First-principles data

With r²SCAN+rVV10 shifted to the HSE06 gap, we obtain for C4H4Br2O4 (P2_1/c) a n∞ of 1.70, a high-frequency relative permittivity of 2.89, a n(589 nm) of 1.72, a static electronic birefringence of 0.141, an optical birefringence at 589 nm of 0.152 and an Abbe number Vd of 42. Calculations on Br6LaSrTl (P-31c) with r²SCAN+rVV10 shifted to the HSE06 gap yield a n∞ of 1.81, a high-frequency relative permittivity of 3.26, a n(589 nm) of 1.85, a static electronic birefringence of 0.028, an optical birefringence at 589 nm of 0.030 and an Abbe number Vd of 28. With r²SCAN shifted to the HSE06 gap, we obtain for Ba3O9Sc2W (P-3m1) a n∞ of 2.10, a high-frequency relative permittivity of 4.42, a n(589 nm) of 2.16, a static electronic birefringence of 0.007, an optical birefringence at 589 nm of 0.007 and an Abbe number Vd of 27. Calculations on Bi4S9Sb2 (C2/c) with r²SCAN+rVV10 shifted to the HSE06 gap yield a n∞ of 3.16, a high-frequency relative permittivity of 9.96, a n(589 nm) of 3.78, a static electronic birefringence of 0.213, an optical birefringence at 589 nm of 0.458 and a direct absorption edge (α = 1 μm⁻¹) of 2.32 eV.